Compound; Symmetry; Method; Remark; Single-crystal elastic constant C44 [GPa]; ν (Hill average); Speed of sound (longitudinal, polycrystalline) [km/s]; Polycrystalline shear wave velocity [km/s]; Debye temperature from elastic constants [K]
CuCo2GaTe4; I-42m; MACE-MPA-0 (machine-learned potential); not the ground state; 26.57; 0.311; 3.365; 1.762; 197.4
Sc3Ag3VTe8; R-3m; PET-OMat-S (machine-learned potential); -; 6.79; 0.391; 3.073; 1.302; 144.4